Computed values

Task: estimate the r2SCAN+rVV10 result for In5Al3N8 (P3m1).
Answer: mean electron effective mass 0.13 m_e

Q: What does DFT-r2SCAN give for Th$_{2}$P$_{2}$SeS (#11) (at 1 GPa)?
A: The longest distance from P to its first shell of neighbours is 3.215 Å and the change in volume is -1.041 %.